the reaction SiHF3* → SiF3* + H* on Si-terminated CoSi2(111) was studied in optB88-vdW//rev-vdW-DF2 (remark: the same calculation in rev-vdW-DF2 missed its lab check; DFT didn't follow the whole path), where its forward barrier Ea,fwd, referenced to the adsorbed reactant equals 0.59 eV and its transition-state energy relative to the gas-phase reactant equals 0.32 eV. thermal atomic layer deposition of CoAl on the Al/Co-terminated CoAl(110) surface using cobalt acetylacetonate (Co(acac)3) followed by Al(CH₃)₂Cl and then H₂ (doses: 10 Pa for 2 s then 100 Pa for 10 s then 100 Pa for 10 s, with 5 s purges, acac: acetylacetonate) was studied in a mean-field microkinetic model on RPBE//rev-vdW-DF2 (worse than guessing on published processes) (remark: this model missed its lab check; the model has no sink for the precursor's carbon, so any that stays limits growth; no growth of CoAl; that may be false, as this functional puts deposition too far uphill), where its net growth per cycle (GPC) of Al at 300 °C equals 0.00 atoms/nm² and its net growth per cycle (GPC) of Co at 300 °C equals 0.00 atoms/nm². Within transition-state theory on HSE06-D3(BJ)//r²SCAN+rVV10, the reaction O-H* + HfCp2Me2 → O-Hf(C5H5)Me2* + CpH (HfCp2Me2 = bis(cyclopentadienyl)dimethylhafnium) on hydroxylated m-ZrO₂(1̄11), bridging OH coverage 4.5 nm⁻² (at a gas pressure of 10 Pa, in a 1.33 nm² simulation cell) (remark: r2SCAN+rVV10 missed its lab check on sticking probabilities; a lower path may exist; includes a rearrangement of the surface; with estimated vibrations) is found to have a lg(k/s⁻¹) for the reaction starting from the adsorbed state, 250 °C of 5.8. monoclinic P21/c HfO₂ co-doped with Al (6.25%) and Ta (6.25%) on the cation sublattice (zero pressure, one Hf₂₈Al₂Ta₂O₆₄ SQS) was studied in r²SCAN+rVV10, where its lattice parameter β of the monoclinic cell equals 99.0 deg and its cell volume per cation equals 33.80 Å³. An N atom (in C6H18HfN3; bonded to 2 C and Hf, and to Hf of the surface; one of 2 alike) of the adsorbed product of the step Hf(NMe2)4 → Hf(NMe2)3* + NMe2* on HfO₂(1̄11) (monoclinic, clean surface) (surface concentration Γ = 0.76 nm⁻²) was studied in PBEsol ΔSCF on r²SCAN+rVV10 geometries (remark: not checked against measurements; the product may have lower forms), where its N 1s binding energy minus that of N bonded to 2 C and one Hf in Hf(NMe2)4 gas equals 0.30 eV. Within PBEsol, random substitution of hafnium by silicon in HfSi₂ in Cmcm, orthorhombic (concentration 18% on the hafnium sublattice, 5.9 per 100 sites overall) (remark: many defects may have changed form on relaxing) is found to have a typical nearest-neighbor distance d(Hf–Hf) of 3.50 Å, a typical distance d(Hf–Si) to the closest Si atom of 2.66 Å and a typical nearest-neighbor distance d(Si–Si) of 2.42 Å. An ordered monolayer of the carboxylic acid C13H26O2 (R-COOH → RCOO* + ½ H2, R = dodecyl) on bare Mo(110) (4.77 molecules per nm², 1 per cell) was studied in BEEF-vdW on rev-vdW-DF2 geometries (remark: not checked against measurements), where its bare-surface work function Φ0 equals 4.79 eV. Within CCSD(T)//ωB97X-D3(BJ), the reaction InClBr₂(g) → InClBr(g) + Br(g) (remark: not checked against measurements) is found to have a BDE(0 K) of 3.17 eV. The reaction H2 → H* + H* on Cu(100) (clean surface) (at a gas pressure of 10 Pa, in a 1.01 nm² simulation cell) was studied in transition-state theory on optB88-vdW//r²SCAN+rVV10 (remark: r2SCAN+rVV10 missed its lab check on barriers), where its Arrhenius activation energy of the reaction from the adsorbed state at 250 °C equals 0.35 eV, its lg(k/s⁻¹) for the reaction starting from the adsorbed state, 250 °C equals 8.7, its log10(k_rev/s⁻¹) at 250 °C equals 5.6 and its base-10 logarithm of the reactive sticking coefficient, 250 °C equals -6.9. F interstitial at the Σ5 (310)[001] symmetric tilt grain boundary in CsCl-type RuAl (solute concentration at the boundary of 1 atom/0.84 nm²) was studied in r²SCAN (remark: not checked against measurements), where its Rice-Wang ΔW_sep per solute, no solute migration to a better surface site after cleavage (< 0 embrittling) equals -2.73 eV, its ΔW_sep per unit area, no solute redistribution after cleavage equals -0.52 J/m^2 and its ΔEFS, interstitial solute from bulk RuAl to the cleaved surface, solute not relocated after cleavage (negative if bound) equals -5.37 eV. the asymmetric 61.9° grain boundary (1 -5 5)/(-7 -1 1) (Σ17) in fluorite PtAl2 was studied in r²SCAN + Landauer transport (remark: this method missed its lab check on pure metals' clean boundaries; may depend on the cell's size; a form of nearly equal energy has another resistance), where its areal resistance equals 1.31 fΩ m², its average reflection probability R for electrons incident from the (1 5̄ 5) grain equals 53.5 %, its average reflection probability R for electrons incident from the (7̄ 1̄ 1) grain equals 55.3 % and its G/A (Landauer) equals 0.4163 ×10¹⁵ S/m². Within ωB97M-V/SMD//B3LYP-D4, the aqueous cleavage of the Ge-Si bond of GeF3-SiH3 (a cluster model of SiGe) by HF (3 further explicit waters, etchant at 1 mol/L, associative path) (remark: this method missed its lab check; ωB97M-V's barriers for Ge and SiGe are far above those from measured etch rates) is found to have a gas-phase electronic contribution to ΔG‡ at 25 °C of 214.2 kJ mol⁻¹, an implicit solvation contribution to the free energy barrier at 25 °C of -90.4 kJ mol⁻¹, a ZPE part of the Gibbs barrier (25 °C) of 1.4 kJ mol⁻¹, a thermal enthalpy term ΔH‡_therm of the Gibbs energy of activation at 25 °C of -1.8 kJ mol⁻¹ and a −TΔS‡ at 25 °C of 57.2 kJ mol⁻¹.